At the HSE06 ΔSCF on r2SCAN+rVV10 geometries level, a C atom (in a molecule with no bond to the surface; bonded to 3 H and C; one of 2 alike) of intact adsorbed Ru(EtCp)2 on a-HfO₂ with OH coverage of 6.7 nm⁻² (θ = 0.84 nm⁻²) (remark: its lab check passed, but had no case like this; one small patch, and a learned potential made the glass) shows a binding energy Eb of the carbon 1s level with respect to the vacuum level of the surface without adsorbates (calibrated to one measured line) of 289.18 eV.
According to LAK on r2SCAN geometries, an O atom (bonded to 1 In, 1 Ga and 1 Zn; to 2 In, 1 Ga and 1 Zn without the defect; 2.43 Å from the defect) at an O vacancy (charge 0; the missing O was bonded to 2 In and 1 Zn; nearest metals In at 1.9 Å, Zn at 2.3 Å, Zn at 2.6 Å, In at 2.7 Å and Zn at 3.2 Å) in amorphous In-Ga-Zn-O (In:Ga:Zn = 2:1:2) (remark: such values missed their lab check; a learned potential made the glass; it may ionize in a larger cell) has an oxygen-17 quadrupolar coupling C_Q of 3.84 MHz.
According to RPBE on r2SCAN+rVV10 geometries, one Ga atom on free-standing monolayer 1H-MoS2 with three empty S columns about one ring (remark: not checked against measurements; leaving the opening costs more) has an activation energy for penetration of the sheet from the site where it lands of 1.51 eV and an Eb for penetration through the sheet, from the most stable site of 1.19 eV.
At the DFT-HSE06 level, the complex formed by a F substitutional on O and a Zn substitutional on Al (FO–ZnAl) in sapphire (Al₂O₃) (lowest-energy structure taken separately for each charge) (remark: the supercell may bias an open shell's anisotropy; not checked against measurements) shows a lowest principal elastic dipole moment at charge +1 and EF = Ev (positive sign: defect expands the lattice) of 7.2 eV, a middle of the three eigenvalues of the elastic dipole P, charge state q = +1, Fermi level pinned at the VBM, P > 0 for expansion of 11.6 eV and a maximum eigenvalue of the elastic dipole tensor Pij for q = +1 and EF = E_VBM (positive = expansive) of 15.5 eV.
According to DD-r2SCAN, the complex formed by a Mg substitutional on Si and a P substitutional on Si (MgSi–PSi) in beta-Si₃N₄ (lowest-energy structure taken separately for each charge) (remark: not checked against measurements) has a relaxation volume in charge state +1 with the Fermi level at the valence band maximum of 6.7 Å3 and a relaxation volume at charge +1, Fermi level at the bottom of the conduction band of 8.9 Å3.
According to B2GP-PLYP-D3(BJ)//ωB97X-D3(BJ), gaseous HfO (name: hafnium monoxide) (remark: this method's mean absolute error is over its lab check's limit; includes a large, rough spin-orbit shift) has an EA_ad of 0.46 eV.
According to DD-r2SCAN, the complex formed by a substitutional B dopant and a substitutional N dopant (BSi–NSi) in diamond cubic Si (spin state with total moment 0 μB for defect charge 0 and 1 μB for defect charge -1) has a charge-state transition level (0/-) referenced to the VBM of 0.88 eV and a charge-state transition level (0/-) under the CBM of 0.27 eV.
According to TASK, carbon on the oxygen site with added hydrogen near the interface of a-Al₂O₃ on a-InGa₃Zn₂O₈ (within non-crystalline InGa₃Zn₂O₈, 1.0 Å from interface no. 1) (remark: one site in one model; a metastable level in HSE06; the glass itself may hold the carrier; the passivant doesn't stay bonded at the defect; includes a wider rearrangement of the stack; an unsure charge correction; its depth differs with its charge; the same calculation in HSE06 missed its lab check) has a thermodynamic transition level ε(+6/+5) relative to the valence band maximum of amorphous InGa₃Zn₂O₈ of 0.39 eV.
At the DFT-r2SCAN level, a B interstitial defect (Bᵢ) in WC (P6̄m2, hexagonal) (p(B₂H₆) = p(H₂) = 1 bar, assuming no compound formation) (remark: not checked against measurements; beyond the dilute limit, so only a formal value) shows a common logarithm of the equilibrium B-to-host atom ratio in solid solution at 400 °C of -1.1 and a common logarithm of the equilibrium B-to-host atom ratio in solid solution at 800 °C of 1.1.
At the HSE06 on r2SCAN+rVV10 geometries level, layered hexagonal (held flat) AlN with Hf on 6.25% of the cation sites and compensating vacancies on 2.08% of the cation sites (clamped to the wurtzite phase's (0001) plane at 0% biaxial strain, one quasi-random Al44Hf3N48 cell) (remark: not checked against measurements) shows a VBM relative to the wurtzite film's VBM (anion-aligned) of 0.10 eV and a lowest unoccupied eigenvalue with the wurtzite film's set to zero (anion alignment) of 0.09 eV.
At the DD-r2SCAN level, the complex formed by an Al substitutional on Si and a C substitutional on Si (AlSi–CSi) in α-quartz SiO₂ (P3₂21, trigonal) (lowest-energy structure taken separately for each charge) (remark: the supercell may bias an open shell's anisotropy; not checked against measurements) shows a rate of change of the formation energy with equibiaxial tensile strain in (001), charge +1, Fermi level at the top of the valence band of 5 meV/%, a strain sensitivity of the defect formation energy under [100] uniaxial tensile stress, signed minimum over orientations (q = +1, Fermi level at VBM) of -20 meV/% and a maximum strain derivative of the defect formation energy over orientations, uniaxial tension along [100], charge state +1, Fermi level at the VBM of 42 meV/%.
At the PBE0-D3(BJ)//ωB97X-D3(BJ) level, dissociative electron ionisation of an isolated Nb(CF₃)Cl₄ molecule giving neutral Nb(CF₃)Cl₃, Cl⁺ and 2 outgoing electrons (remark: not checked against measurements) shows a thermochemical threshold at 0 K of 16.06 eV.
At the HSE06 on r2SCAN geometries level, an O atom (bonded to 1 In, 1 Ga and 1 Zn at 1.84 to 2.11 Å) in amorphous In-Ga-Zn oxide (In:Ga:Zn = 2:1:3) (defect-free, quenched sample 6) (remark: such values missed their lab check; a learned potential made the glass) shows an oxygen-17 quadrupolar coupling C_Q of -5.61 MHz.
At the CCSD(T)//ωB97X-D3(BJ) level, the addition reaction WO₂Cl₂ + HCOOH → WO(HCOO)(OH)Cl₂ in the gas phase (remark: not checked against measurements) shows an enthalpy change from reactants to products at 298 K of -40.3 kJ mol⁻¹.
At the DFT-HSE06 level, O_i point defect near the interface of a-HfO₂ on a-SiO₂ (distance to interface 2 = 3.4 Å, in a-HfO₂, CN(O) = 2 at q = +2, CN(Hf) = 4 at q = -2) (remark: one site in one model; the glass itself may hold the carrier; not converged with the cell's size; its depth differs with its charge; this method missed its lab check) shows a thermodynamic transition level ε(+2/0) relative to the valence band maximum of amorphous HfO₂ of 0.71 eV, a depth of the (+2/0) defect level below the conduction band edge of amorphous HfO₂ of 4.85 eV, a thermodynamic transition level ε(+2/0) relative to the valence band maximum of amorphous SiO₂ of 1.23 eV and a depth of the (+2/0) defect level below the conduction band edge of amorphous SiO₂ of 6.24 eV.
At the DFT-HSE06 level, interstitial Mn in zinc-blende SiGe (F-43m) (an ordered alloy, charge +2, spin 5/2, about Td symmetry, nucleus: Si with 4 Ge at 2.40 Å, 4.63 Å from the atom with the most spin, mean of 12 alike) shows an integrated spin magnetization in the atom's Voronoi volume of 0.006 electrons, a net s-electron spin within the atom's projector augmented-wave sphere of 0.001 electrons and a p-projected spin magnetization within the atom's PAW sphere of 0.002 electrons.
According to DFT-r2SCAN, an O atom (of a hydroxyl; neighbours Ga at 1.90 Å (which has 5 O), Zn at 1.95 Å (4 O), In at 2.65 Å (6 O); H at 1.002 Å; 1.0 Å from the defect) at interstitial H (charge -1; as a hydroxyl; nearest metals Ga at 2.4 Å, Ga at 2.5 Å, Zn at 2.5 Å, In at 2.7 Å and In at 2.7 Å) in amorphous In-Ga-Zn-O (In:Ga:Zn = 3:2:1) (remark: not checked against measurements; a learned potential made the glass; it may ionize in a larger cell; metals trap two of the electrons, and in HSE06 such forms are almost never as stable as charge +1; without the cell's charged background, about 0.2 eV higher per unit of positive charge; with the core hole its sign may differ) has an initial-state O 1s core-level binding energy shift relative to the O average in the defect-free film of 0.20 eV and a change in the atom's initial-state O 1s binding energy on introducing the defect of 0.72 eV.
At the HISS level, a Ge vacancy with added 3 H near the interface of pseudomorphic Si0.5Ge0.5 on Si(001) (3.5 Å deep in Si₀.₅Ge₀.₅, measured from interface 1) (remark: one site in one model; not checked against measurements) shows a reaction energy ΔE of passivation by atom exchange with H₂ molecules, for a Fermi level in the middle of the Si₀.₅Ge₀.₅ band gap (ΔE < 0 if exothermic) of -2.10 eV.
According to rev-vdW-DF2, the reaction Rh(hfac)(CO)2* → Rh(CO)2* + hfac* on Rh(111) precovered with 15.9 Zn per nm² (1.57 nm² cell, hfac: hexafluoroacetylacetonate) has a rhodium-oxygen distance in the activated complex (bond being broken) of 2.70 angstrom, an absolute value of the transition-state imaginary frequency, frozen slab of 76 cm^-1, a total net Bader charge of the adsorbed species in the TS geometry of -1.77 e and an E_ZPE(TS) − E_ZPE(IS) of -0.08 eV.
At the RPBE on r2SCAN geometries level, an additional molybdenum atom in the amorphous TiN matrix (initial guess: largest voids, structure relaxed, mean across sites) (remark: the same calculation in r2SCAN missed its lab check; a learned potential made the glass; the glass settled further at some sites; an estimate, as the glass settled further at some sites; single hops understate the barrier to diffusion) shows a solution energy at the easiest hop's saddle against bulk Mo of 3.05 eV.
At the DFT-HSE06 level, Be on C's site in 4H-SiC (P63mc) (4H polytype, charge -1, spin 1/2, on the quasi-cubic site of C, about Cs symmetry) shows a sum of Be atomic spin populations of 0.32 electrons, a sum of C atomic spin populations of 0.31 electrons and a sum of Si atomic spin populations of 0.38 electrons.
At the harmonic transition-state theory on optB88-vdW//rev-vdW-DF2 level, the reaction SiCl4* → SiCl3* + Cl* on Ni-terminated δ-Ni2Si(100) (axes b < a < c) precovered with 5.7 Cl per nm² (slab cell with a surface area of 1.05 nm²) (remark: the same calculation in rev-vdW-DF2 missed its lab check on clean surfaces' barriers; any barrier to entering the layer is left out; DFT didn't follow the whole path; may be too fast, as any rise to the separated fragments isn't counted) shows a log10 of the reactive sticking probability at 300 °C, assuming no blocking by the layer of -4.0.
At the rev-vdW-DF2 level, the reaction ZrCl₄* + AlCl₂* → AlCl₃* + ZrCl₃* on Al-terminated D023-ZrAl₃(110) (remark: this method missed its lab check; close to its periodic image, so may depend on the cell's size) shows a barrier height from the separately adsorbed reactants of 0.57 eV.
According to r2SCAN ΔSCF on r2SCAN+rVV10 geometries, a Si atom (in I2Si; bonded to 2 I, and to Co and Si of the surface) of reacted SiI4 (split into I2Si (on Co and Si) and 2 × I (on Co and Si)) on bare CoSi2(111), ending in a Si-Co-Si trilayer (coverage 0.91 per nm²) (remark: its lab check passed, but had no case like this; other products may be lower) has a BE(Si 2p3/2) relative to the Fermi edge with single-line experimental calibration of 100.12 eV, a ΔBE(Si 2p3/2) vs. the substrate peak of 0.73 eV, an initial-state part of BE(Si 2p3/2) − BE(substrate Si 2p3/2) of 1.10 eV and a screening component of the substrate-referenced silicon 2p3/2 binding-energy shift of -0.37 eV.